Computed values

According to r2SCAN+U, KNiSbO4 (space group C2) has a ΔEf of -1.7 eV atom⁻¹. According to r2SCAN meta-GGA, W2AlSi3 (space group C2) has a ΔEf of -0.3 eV atom⁻¹. According to HSE06 hybrid DFT, Ga2SbP (space group I-42d) has a ΔEf of -0.3 eV atom⁻¹. According to r2SCAN+U, Mg3Fe4V6O24 (space group P-1) has a ΔEf of -2.3 eV atom⁻¹.